Calculated properties

At the rev-vdW-DF2 level, the dissociation step *CCHCHCCCHCHC → *CHCHCCCHCHC + *C on the (100) facet of Ir (remark: this method missed its lab check) shows a transition-state energy relative to the adsorbed reactant of 1.45 eV.
According to RPBE//rev-vdW-DF2, the surface reaction C<sub>2</sub>H<sub>5</sub>_ads → CH<sub>3</sub>_ads + CH<sub>2</sub>_ads at the Co/Si-terminated (110) surface of CoSi<sub>2</sub> has a transition-state energy relative to the adsorbed reactant of 1.52 eV.